Calculated properties

bare amorphous InGaZnO4, surface Ga atom (bonded to 3 O, and to C of the adsorbate; 1.2 Å below the adsorbate-free surface's top heavy atom) beside intact adsorbed CF2, coverage 0.86 per nm² by HSE06 ΔSCF on r²SCAN+rVV10 geometries (remark: its lab check passed, but had no case like this; one small patch, and a learned potential made the glass; its calibration, in a metal, may not carry over; at best metastable, as a reacted form is lower; a bond of the surface opens) => Ga 2p3/2 binding energy (referenced to the vacuum level of the adsorbate-free surface, calibrated to one measured line) 1123.46 eV
hydroxylated m-HfO$_2$(-111) (2.3 terminal OH and 2.3 μ-OH per nm²), band of the O-H stretch of OH bonded to two Hf (one mode per cell) at the reacting site after the step O-H* + HfBr4 → O-HfBr3* + HBr, A$_{cell}$ = 1.3 nm² by r²SCAN+rVV10 (remark: not checked against measurements; the product may have lower forms) => out-of-plane IR intensity per cell 1.1 km/mol
Br adsorption on bare α-Al$_2$O$_3$(0001), coverage of 0.73 nm⁻² by r²SCAN+rVV10 => adsorption-induced deformation energy of the surface 1.05 eV, adsorbate-surface interaction energy relative to the deformed fragments -2.46 eV, non-local dispersion part of the adsorption energy -0.12 eV, zero-point vibrational energy difference upon adsorption 0.02 eV, maximum harmonic frequency of the adsorbate 151 cm⁻¹
MoSi$_2$ (molybdenum disilicide) (I4/mmm, No. 139), free-standing 0.46 nm diameter [100] nanowire, 4 atoms per unit cell, composition Mo$_2$Si$_2$ by r2SCAN meta-GGA (remark: magnetic here, unlike the bulk, perhaps spuriously; functionals differ widely on its moments; another spin state competes) => density of states at the Fermi level 0.265 states/(eV atom)
[Ce(C$_2$O$_4$)$_2$(H$_2$O)$_4$]⁻ dissolved in water, dodecahedral, doublet, ligand bound by 4 carboxyl O; ligand, in any protonation state: oxalate by B3LYP-D4/C-PCM with 12 explicit outer waters => mean Ce–O_carboxyl distance 2.490 Å, mean Ce–O(H2O) bond length 2.620 Å, n$_{HB}$ donated to outer-shell waters 6, number of hydrogen bonds accepted from outer-sphere water molecules 9
Hf interstitial inside the layer of free-standing monolayer 1T-HfS$_2$ by r²SCAN+rVV10 (remark: depends on the cell's size; a carrier spreads over the cell; the same atoms are lower as another defect; not checked against measurements) => binding energy of the free neutral atom to the sheet (positive if bound) 4.52 eV
NbAs (niobium arsenide) (I4$_1$md, No. 109), free-standing 1.77 nm thick (001) film, 12-atomic-layer asymmetric slab, ordered H adsorption on the Nb-terminated top side at 8.3 × 10¹⁴ atoms/cm², 300 K, conduction along the high-conductance in-plane <100> axis by PBEsol on rescaled r²SCAN geometries (remark: not checked against measurements; functionals differ widely on its moments) => Sharvin conductance per width G$_{Sh}$/W at a Fermi-level offset of -0.2 eV 10.0 G₀/nm, Sharvin conductance per width G$_{Sh}$/W at a Fermi-level offset of -0.1 eV 10.3 G₀/nm, Sharvin conductance per width G$_{Sh}$/W at a Fermi-level offset of +0.1 eV 5.55 G₀/nm, Sharvin conductance per width G$_{Sh}$/W at a Fermi-level offset of +0.2 eV 3.70 G₀/nm
substrate-free film of 6 cation layers cut parallel to (10-10) from a wurtzite-type AlN crystal (P63mc), pristine surface, (3×2) cell by r²SCAN+rVV10 (remark: not checked against measurements; the k-mesh can miss a band edge) => mean electron affinity χ of the two faces, referenced to the bulk conduction band minimum 1.34 eV
bulk ZnO (P63mc) in which sulfur occupies 6.25% of the oxygen positions (impurity density 2.6×10²¹ cm⁻³), periodic dopants in charge state q = 0, undoped lattice parameters from r2SCAN, w/o SOC by HSE06 on r²SCAN geometries (remark: not checked against measurements) => doped-to-undoped conduction band velocity ratio at the filling level for one electron per dopant, corrected for supercell band folding 1.01, unfolded conduction-band spectral weight at the Fermi level expected for one electron per dopant 93 %, proportion of conduction-band wavefunction weight on S sites at E$_F$ assuming one electron per dopant 2.8 %, CB weight on replaced host atom (undoped, at E$_F$ for n = N$_{dopant}$) 3.6 %
threefold-coordinated In atom (two P neighbors, one O neighbor, one dangling bond) near the Al$_2$O$_3$/In-terminated InP(001) interface, site in InP, distance to interface 2 = 0.3 Å, lower (001) face terminated by cations, next to Al$_2$O$_3$ by HSE06 hybrid DFT (remark: one site in one model) => total spin moment in charge state -1 0.00 Bohr magnetons, In–O bond length, the shortest bond of the In atom, in charge state -1 2.176 Å, IAO charge of the In atom, charge state -1 0.53 e
near-interface carbon interstitial in SiO$_2$/4H-SiC(1-100), 3.9 Å into the 4H-SiC from interface 1, bonded to 1 C + 2 Si at charge +2, bonded to 1 C + 3 Si at charge -2, Fermi level at the VBM of 4H-SiC, against graphite by HISS (remark: one site in one model; not checked against measurements) => formation energy, charge state +2 3.31 eV, formation energy, charge state +1 4.31 eV, formation energy, charge state 0 6.07 eV, formation energy, charge state -1 8.91 eV, formation energy, charge state -2 12.27 eV
reactant complex of the gas-phase reaction Al(CH3CH(CH3)O)(CH3)2 + cyclo[CH2SiH2CH2SiH2] → Al(CH2SiH2CH2SiH2OCH(CH3)2)(CH3)2, singlet; second reactant: a molecular model of a carbosilane ring of two Si; surface modeled: a low-k organosilicate by PBE0-D3(BJ)//ωB97X-D3(BJ) (remark: not checked against measurements) => enthalpy change from the free reactants at 298 K -29.4 kJ mol⁻¹